Calculated properties

NbMoS3 (P21/m)
functional: DFT-r2SCAN
mean S–neighbor distance (3 nearest neighbors): 2.465 Å

K2Y2S3O (Pm)
functional: DFT-PBEsol
mean S–neighbor distance (3 nearest neighbors): 2.742 Å
mean O–neighbor distance (3 nearest neighbors): 2.290 Å

ordered SnSe0.375S0.625 (Cm)
functional: rev-vdW-DF2
mean S–neighbor distance (3 nearest neighbors): 2.687 Å
mean Se–neighbor distance (3 nearest neighbors): 2.805 Å

ordered W0.25Mo0.75S2 (Pm)
functional: PBE+D3(BJ)
mean S–neighbor distance (3 nearest neighbors): 2.429 Å

Bi4Se3SI4 (Pm)
functional: DFT-r2SCAN
mean S–neighbor distance (3 nearest neighbors): 2.716 Å
mean Se–neighbor distance (3 nearest neighbors): 2.822 Å

Pb2SeSO6 (Pm)
functional: DFT-PBEsol
mean S–neighbor distance (3 nearest neighbors): 1.545 Å
mean Se–neighbor distance (3 nearest neighbors): 1.725 Å

Ca4Zr4S11O (P1)
functional: DFT-PBE
mean S–neighbor distance (3 nearest neighbors): 2.662 Å

Sb2STe2 (P21/m)
functional: DFT-PBE
mean S–neighbor distance (3 nearest neighbors): 2.707 Å

WMoSO3 (Amm2)
functional: DFT-r2SCAN
mean S–neighbor distance (3 nearest neighbors): 2.322 Å

HfSnS4 (Pc)
functional: DFT-PBEsol
mean S–neighbor distance (3 nearest neighbors): 2.572 Å

PtPdSe3S (P21)
functional: rev-vdW-DF2
mean S–neighbor distance (3 nearest neighbors): 2.339 Å

CdIn2SeS3 (P1)
functional: DFT-r2SCAN
mean S–neighbor distance (3 nearest neighbors): 2.507 Å

Bi4Sb4SeSTe10 (P1)
functional: DFT (LDA)
mean S–neighbor distance (3 nearest neighbors): 2.704 Å

NbWSe3S (Cm)
functional: PBE+D3(BJ)
mean S–neighbor distance (3 nearest neighbors): 2.434 Å
mean Se–neighbor distance (3 nearest neighbors): 2.562 Å

PbCdS2O6 (Pm)
functional: DFT-PBEsol
mean S–neighbor distance (3 nearest neighbors): 1.549 Å

Hf3ZrS4Te4 (Cm)
functional: PBE+D3(BJ)
mean S–neighbor distance (3 nearest neighbors): 2.541 Å